{"compound": "amorphous In-Ga-Zn-O (In:Ga:Zn = 2:1:2)", "system": "Zn atom (bonded to 4 O; 2.60 Å from the defect) at an O vacancy (charge 0; the missing O was bonded to 1 Ga and 3 Zn; nearest metals Zn at 1.2 Å, Ga at 1.9 Å, Zn at 2.3 Å, Zn at 2.6 Å and Zn at 3.6 Å)", "method": "r2SCAN meta-GGA", "remark": "not checked against measurements; a learned potential made the glass; with the core hole its sign may differ", "initial-state contribution to the Zn 1s binding energy shift from the average over Zn atoms in the defect-free film [eV]": 0.66, "initial-state Zn 1s core-level binding energy shift relative to the same atom in the defect-free structure [eV]": 0.48}